Calculated properties

ScIn2Ga2N5 (R3m) / vdW-DF2 (remark: doubtful: it includes the strain energy of another functional's geometry) / ΔH_f: -0.5 eV/atom
Mn2CoGa (F-43m), +2.4% biaxial strain in the (001) plane / SevenNet-l3i5 (machine-learned potential) / atomic volume: 13 Å³/atom
Sc3RhIn2 (P4/mmm) / MACE-MPA-0 (machine-learned potential) / isotropic shear modulus μ (Hill approximation): 32.75 GPa / polycrystalline Young's modulus (Hill): 85.39 GPa / second-order elastic constant C11: 116.5 GPa / second-order elastic constant C12: 40.72 GPa / second-order elastic constant C13: 64.78 GPa / second-order elastic constant C33: 80.85 GPa
Hf₃CO₂ (Immm) / r2SCAN / computed energy band gap: 0.0 eV